r2SCAN predicts that a neutral He interstitial in Y2SSe2 [Cmcm] (30-atom cell, from the pure elements) has an E_f of 0.95 eV.

PBEsol predicts that a neutral vacancy on the oxygen sublattice (V_{O}) in Mn3O4 (manganese oxide) [No. 88] (O-rich limit, 28-atom supercell) has an E_f of 4.18 eV.

PBEsol predicts that a neutral cobalt antisite on the iron site (Co_{Fe}) in Zr4FeCo intermetallic [No. 97] (24-atom supercell, elemental reference states) has an E_f of -0.29 eV.

MACE-MPA-0 (machine-learned potential) predicts that a neutral P-on-As antisite (site 3 of 4) in In7PAs4Sb2 [P1] (28-atom cell, from the pure elements) has an E_f of 0.07 eV.

r2SCAN gives a neutral vacancy on the cesium sublattice (V_{Cs}) (next to 4 As, 4 Ca, 4 Cs and 2 P) in ordered CsCaP0.5As0.5 [No. 99] (48-atom supercell, elemental reference states) an E_f of 2.11 eV.

PBEsol gives a neutral vacancy on the vanadium sublattice (v_{V}) in ScZnVO4 (scandium zinc vanadium oxide) [No. 74] (28-atom supercell, elemental reference states) an E_f of 2.95 eV.

HSE06 predicts that a neutral vacancy on the copper sublattice (V_{Cu}) in Pt2Cu2Al intermetallic [No. 166] (35-atom supercell, elemental reference states) (remark: doubtful: it includes the strain energy of another functional's geometry) has an E_f of 1.18 eV.

PBEsol predicts that a neutral titanium antisite on the tantalum site (Ti_{Ta}) in Ti2TaNbC3 (titanium tantalum niobium carbide) [No. 160] (28-atom supercell, elemental reference states) has an E_f of -0.38 eV.